underdense amorphous InGaZnO4 of density 4.75 g/cm³, Ga atom (bonded to 4 O at 1.79 to 1.87 Å), defect-free, quenched sample 4 by HSE06 on r²SCAN geometries (remark: such values missed their lab check; a learned potential made the glass; the sign means little, as η is near 1) -> ⁷¹Ga quadrupolar coupling constant C_Q -17.3 MHz